Computed values

At the r2SCAN level, V2Pt3 (Cmcm) shows a bulk modulus of 255 GPa. According to PET-MAD-S 1.6 (machine-learned potential), Al7PAs4Sb2 (R3m) has a bulk modulus of 63 GPa. At the PBEsol level, Pt2ZnPb2 (P-3m1) shows a bulk modulus of 72 GPa. At the r²SCAN+D3(BJ) level, Nb₅TaC₃S₆ (#8) shows a bulk modulus of 77 GPa. According to MACE-MPA-0 (machine-learned potential), Cs3GeSb3 (Cm) has a bulk modulus of 15 GPa. At the Stillinger-Weber (force field) level, ZnCd₃SeTe₃ (#156) shows a bulk modulus of 48 GPa. According to MACE-MPA-0 (machine-learned potential), Ba₂ZnAsBi (#36) has a bulk modulus of 25 GPa. According to r2SCAN, Sc2SbSe (R-3m) has a bulk modulus of 76 GPa. According to PBEsol, ZnCd4Se5 (I-4) has a bulk modulus of 55 GPa. According to PET-OMat-S (machine-learned potential), Y2PdAu3Ga4 (P-4m2) has a bulk modulus of 94 GPa. According to PBEsol, ZnCaOTe (#186) (on the lattice of SrZnOTe) has a bulk modulus of 31 GPa. According to MACE-MPA-0 (machine-learned potential), intermetallic IrAl₂ (#225) has a bulk modulus of 138 GPa.